Simulation summary

According to r²SCAN+rVV10, Ga5N4Sb (R3m, rhombohedral) (biaxial ε∥ = +1%, (0001) plane) has an out-of-plane strain normal to (0001) of -0.313 %.